| formula | symmetry | theory | plasmonic quality −ε1/ε2 at 800 nm | reflectance at 800 nm [%] | transmittance of daylight through a film 10 nm thick [%] | contrast of the reflectance between polarisations at 800 nm [points] | ratio of the second-greatest to the greatest of the three principal plasma energies |
|---|---|---|---|---|---|---|---|
| tetragonal calcium copper silicide (CaCu2Si2) | I4/mmm | r²SCAN | 0.81 | 63 | 47 | 19 | 0.85 |